Calculated properties

hexagonal Ga<sub>2</sub>Th (P6/mmm)
functional: r2SCAN+SOC
remark: The undoped crystal's own electrons and holes change the coefficient by 10 μV/K or more up to 10²¹ per cm³ at 300 K, up to 10²¹ at 600 K and up to 10²¹ at 900 K, and the second set's often at heavier doping and lower temperature too. Those values, of which some even have their sign reversed, hang on the overlap, and on giving electrons and holes the same relaxation time. r2SCAN can close a real gap
Seebeck coefficient S<sub>a</sub> of the undoped material at 300 K: -32 μV K⁻¹
Seebeck coefficient S<sub>a</sub> of the undoped material at 600 K: -47 μV K⁻¹
Seebeck coefficient S<sub>a</sub> of the undoped material at 900 K: -48 μV K⁻¹
c-axis Seebeck coefficient α<sub>c</sub> (undoped, T = 300 K): -51 μV K⁻¹
c-axis Seebeck coefficient α<sub>c</sub> (undoped, T = 600 K): -78 μV K⁻¹
c-axis Seebeck coefficient α<sub>c</sub> (undoped, T = 900 K): -80 μV K⁻¹

monoclinic BiZnBa<sub>2</sub>As (P2<sub>1</sub>/m), p-type carriers
functional: HSE06+SOC
thermopower at 600 K for a doping level of 1e+18 cm⁻³: 407 μV K⁻¹
thermopower at 600 K for a doping level of 1e+19 cm⁻³: 233 μV K⁻¹
thermopower at 600 K for a doping level of 1e+20 cm⁻³: 97 μV K⁻¹

AgCu(BF4)2 (P-3m1), electrons
functional: r2SCAN+SOC
remark: The undoped crystal's own electrons and holes change the coefficient by 10 μV/K or more up to 10¹⁸ per cm³ at 900 K, and the second set's often at heavier doping and lower temperature too. Those values hang on the gap, and on giving electrons and holes the same relaxation time. r2SCAN usually makes a gap too narrow. HSE06 gives these bands a gap of 3.28 eV
maximum power factor divided by relaxation time at 300 K: 3.4 ×10¹⁰ W/(m K² s)
maximum power factor divided by relaxation time at 600 K: 9.5 ×10¹⁰ W/(m K² s)
maximum power factor divided by relaxation time at 900 K: 17 ×10¹⁰ W/(m K² s)

orthorhombic La<sub>2</sub>BaO<sub>4</sub> (Pnma)
functional: DFT (r2SCAN)
phonon cut-off frequency ν<sub>max</sub>: 549 1/cm
highest Γ-point LO phonon wavenumber: 549 1/cm
phonon band center: 223 1/cm
Debye temperature from the mean lattice vibrational frequency: 428 K
width of the largest phonon bandgap: 52 1/cm
phonon zero-point energy E<sub>ZP</sub>: 41.5 meV atom⁻¹